DFT results

compound  space group  system  method  remark  result
the W vacancy on Si-terminated C11b WSi2(112)  -  top atoms shifted to the lowest form found in the cut's own cell  PBEsol + transition-state theory with r2SCAN vibrations  the same calculation in r2SCAN missed its lab check on pure metals' adatoms; its lowest form is Si vacancy plus W vacancy plus Si adatom; a lower path may exist; may depend on the cell's size; this form of the face wouldn't be stable in equilibrium  log10 of the defect diffusion coefficient along [11-1] in cm²/s at 300 °C -40.0
MoSi2 (molybdenum disilicide)  I4/mmm  V_Mo center  RPBE + transition-state theory with r2SCAN vibrations  the same calculation in r2SCAN missed its lab check on diffusion in compounds; a lower path may exist; uses lower magnetic states in which it wasn't relaxed  lg D of the defect itself, ⊥ c, 300 °C, D in cm² s⁻¹ -45.8